First-principles data

Formula & Symmetry & Method & Result \\
\hline
CsB5O6(OH)4·2H2O & C2/c & r2SCAN+rVV10 & shear modulus 8.0 GPa; Young's modulus 21.9 GPa; Poisson ratio 0.36; density 2.33 g/cm³; hydrostatic bulk modulus 23.2 GPa; universal anisotropy index 12 \\
antiperovskite Mn3NiN & Pm-3m & DFT-r2SCAN & plasma frequency 3.00 eV; rms Fermi velocity 2.66 ×10⁵ m/s; resistivity times mean free path 15.7 ×10⁻¹⁶ Ω m² \\